When hexagonal ordered W0.5Mo0.5N (P-6m2, hexagonal) (cell parameters taken from TiMoN2) is calculated with DFT-r2SCAN, the density of electronic states g(E) within roughly 0.2 eV on either side of the Fermi level is 0.479 states/eV per atom, the Fermi-surface average of vF is 6.606 10⁵ m/s, the polarization-averaged intraband plasma energy is 7.889 eV, the intraband plasma energy for polarisation parallel to the basal plane is 7.399 eV, the Drude plasma energy ħω_p along the c axis is 8.787 eV and the directionally averaged resistivity–mean free path product is 5.601 10⁻¹⁶ Ω m².
We ran DFT-PBE on rock salt yttrium monoselenide and found that its density of electronic states g(E) within roughly 0.2 eV on either side of the Fermi level is 0.516 states/eV per atom, its Fermi-surface average of vF is 8.148 10⁵ m/s, its G_VRH is 31.78 GPa, its aggregate Young's modulus Y (VRH) is 84.12 GPa, its single-crystal elastic constant C11 is 195.9 GPa and its single-crystal elastic constant C12 is 21.13 GPa.
When Heusler HfCu2Al is calculated with DFT (LDA), the density of electronic states g(E) within roughly 0.2 eV on either side of the Fermi level is 0.296 states/eV per atom and the Fermi-surface average of vF is 7.686 10⁵ m/s.
When CsCl-type MgLa (uniaxial strain ε = -2% along [001]) is calculated with DFT-r2SCAN, the density of electronic states g(E) within roughly 0.2 eV on either side of the Fermi level is 1.006 states/eV per atom, the Fermi-surface average of vF is 3.530 10⁵ m/s, the polarization-averaged intraband plasma energy is 3.649 eV, the intraband plasma energy for polarisation parallel to the basal plane is 3.709 eV, the Drude plasma energy ħω_p along the c axis is 3.527 eV and the directionally averaged resistivity–mean free path product is 15.25 10⁻¹⁶ Ω m².
When elemental barium-I (uniaxial strain ε = -2.4% along [111]) is calculated with DFT (LDA), the density of electronic states g(E) within roughly 0.2 eV on either side of the Fermi level is 1.217 states/eV per atom, the Fermi-surface average of vF is 3.958 10⁵ m/s, the polarization-averaged intraband plasma energy is 3.625 eV, the intraband plasma energy for polarisation parallel to the basal plane is 3.653 eV, the Drude plasma energy ħω_p along the c axis is 3.569 eV and the directionally averaged resistivity–mean free path product is 19.71 10⁻¹⁶ Ω m².
When SrPd (Cmcm) (on the lattice of LaPd) is calculated with DFT-PBEsol, the density of electronic states g(E) within roughly 0.2 eV on either side of the Fermi level is 0.224 states/eV per atom and the Fermi-surface average of vF is 3.222 10⁵ m/s.
When trigonal PbGaGeH (P3m1, trigonal) is calculated with rSCAN, the density of electronic states g(E) within roughly 0.2 eV on either side of the Fermi level is 0.164 states/eV per atom and the Fermi-surface average of vF is 5.858 10⁵ m/s.
When tetragonal V2TlS2 (I4/mmm, tetragonal) is calculated with DFT-PBEsol (remark: doubtful), the density of electronic states g(E) within roughly 0.2 eV on either side of the Fermi level is 0.189 states/eV per atom.